First-principles data

Calculations on PdRb$_{2}$CsF$_{5}$ (No. 127) with r2SCAN yield a volume of 20 Å³/atom. With r2SCAN, we obtain for YPt4Al (Cmmm) a resistivity times mean free path along worst axis of 21.5 ×10⁻¹⁶ Ω m². With r2SCAN+U, we obtain for V$_{7}$P$_{6}$O$_{24}$ (No. 2) a bulk over shear modulus of 2.02, a longitudinal sound speed of 7.56 km/s, a transverse sound speed of 4.13 km/s, a mean sound speed of 4.60 km/s, a Debye temperature of 613 K and a minimum lattice thermal conductivity of 1.8 W/(m K). Calculations on La$_{2}$BC$_{2}$ (No. 139) with r2SCAN yield an interband ε2 (3 eV) of 4.5 and an interband ε2 (5 eV) of 8.7.